Calculated properties

r²SCAN predicts that PaUTi in P-6m2 has a volume of 19.9 Å³ per atom.